Computed values

compound, symmetry, functional, result
potassium technetium oxide K3TcO5, "P3121, no. 152", r2SCAN, in-plane electron effective mass m*ab 3.1 m_e
potassium iron palladium fluoride KFePdF6, "P312, no. 149", r2SCAN+U, in-plane electron effective mass m*ab 19 m_e; c-axis electron effective mass 33 m_e
Rb2Zn2OS2, "C2/m, no. 12", r2SCAN, me*[010] 0.26 m_e; me* (5° from [100]) 0.30 m_e; electron effective mass at 5° from the normal to the ab plane 0.33 m_e
C12H8Cu3N14O6, P-1, r2SCAN+rVV10, electron m* at 24° relative to [111] 13 m_e; me* at 20° from b 19 m_e
Tl2SrZnF6, C2/m, r2SCAN, electron effective mass m* parallel to the reciprocal axis a* 0.30 m_e; me*[010] 0.72 m_e; c-axis electron effective mass 0.76 m_e
BaSr3Cu8(BO3)8, "P222, no. 16", r2SCAN, me*[010] 1.4 m_e; c-axis electron effective mass 4.0 m_e
NaSrAsO4, Pnma, r2SCAN, c-axis electron effective mass 0.46 m_e; electron effective mass along the a axis 0.48 m_e; me*[010] 0.52 m_e
bismuth manganese tungsten oxide BiMnWO6, "Cc, no. 9", r2SCAN+U, effective electron mass m*e (∥ [10−1]) 2.1 m_e; me*[010] 2.2 m_e; mn* at 26° to the bc-plane normal 3.0 m_e